Simulation summary

orthorhombic CdZn2S3 (space group Imm2, No. 44), under biaxial strain of +1% in the (100) plane by GGA-PBEsol => atomic volume 21.4 Å3/atom
orthorhombic CuVSSe (space group Pmm2, No. 25), under biaxial strain of -1% in the (001) plane by LDA => atomic volume 18.9 Å3/atom